DFT results

crystal  system  method  remark  result
regular O atom (as a self-trapping site) near the interface of amorphous Al2O3 on amorphous InGaZn4O7  3.0 Å into the amorphous Al2O3 from interface 1, at a site bonded to 2 Al, Fermi level at the VBM of amorphous InGaZn4O7  DFT (r2SCAN)  one site in one model; not checked against measurements  relative formation energy at q = 0, referenced to the neutral site as built 0.00 eV
a regular Ge-Ge bond near the interface of nitrided GeO2 on Ge(001)  1.1 Å into the Ge from interface 2, at a site bonded to 3 Ge + 1 N, Fermi level at the VBM of Ge  DFT (r2SCAN)  one site in one model; its rebonding leaves an atom further out short of a bond; not checked against measurements  relative formation energy at q = +1, referenced to the neutral site as built 1.34 eV
regular Si atom (as a self-trapping site) near the interface of HfO2/SiO2 on Si(001) (model 2)  1.9 Å into the amorphous SiO2 from interface 1, the upper (001) face of Si against SiO2, at a site bonded to 4 O, Fermi level at the VBM of Si  DFT (r2SCAN)  one site in one model; not checked against measurements  relative formation energy at q = 0, referenced to the neutral site as built 0.00 eV